{"formula": "Co", "sg": "Fm-3m", "experiment": "saturation moment per atom = 1.7 μB (close-packed cubic)", "xc": "PBE", "magnetic moment [μ_B/atom]": 1.65}
{"formula": "ScIr5Zn4", "sg": "C2/m", "xc": "r2SCAN", "average volume per atom [Å³/atom]": 14.1}